## Sc₂Nb₃Ge₃ [Amm2], Sb_Ge defect (site 2 of 4), substitution level 1/12
DFT (r2SCAN) results
ΔE_sub: 0.47 eV

## InAl2C [P63/mmc], (10-10) surface, 10.8 Å film
DFT-PBEsol results
DOS within ~0.2 eV of EF: 0.295 states/eV per atom

## Li₂O [Fm3̄m], Re_Li defect, doped with 2.5% rhenium
DFT (r2SCAN) results
net spin magnetization integrated over the cell: 2 μ_B
largest on-site spin moment: 0.966 μ_B

## Ca2PoTe [P4/mmm]
RPA@r²SCAN results
ΔH_mix relative to CaPo (Fm3̄m) and CaTe (Fm3̄m): 3.245 meV per atom

## VAu₇Cu₈ [Fmmm], near pair
DFT (r2SCAN) results
DOS within ~0.4 eV of EF: 0.368 states/eV per atom

## ZrCrGe(101̄0) [P6̄2m], film thickness 5.8 Å
DFT-PBEsol results
magnetic moment: 0.73 μ_B/atom

## BaAgSeF(100) [P4/nmm], film thickness 8.6 Å
hybrid DFT (HSE06) results
calculated band gap: 2.05 eV

## RhPd₂Pt₆ [Immm]
DFT-PBEsol results
DOS within ~0.4 eV of EF: 1.604 states/eV per atom
ΔH_mix relative to RhPt₈ (I4/mmm) and RhPd₈ (I4/mmm): -15.96 meV per atom

## Sn₃Ge₅ [Cm], Al_Sn defect (site 3 of 3), substitution level 1/12
hybrid DFT (HSE06) results
DOS within ~0.4 eV of EF: 0.106 states/eV per atom

## InBiTe₂(112̄0) [R3m], film thickness 11.0 Å
hybrid DFT (HSE06) results
E_surf: 0.25 J/m²

## L12 TiAl₃(111), film thickness 4.6 Å
r²SCAN+rVV10 results
remark: doubtful: it includes the strain energy of another functional's geometry
E_surf: 1.53 J/m²

## ScIn₂GaO₆ [Cm], neutral Ga_In defect (site 1 of 2), 30 atoms/cell
DFT-PBEsol results
calculated widest DOS gap near the Fermi level EF: 2.042 eV
calculated electronic gap between occupied and empty levels: 2.042 eV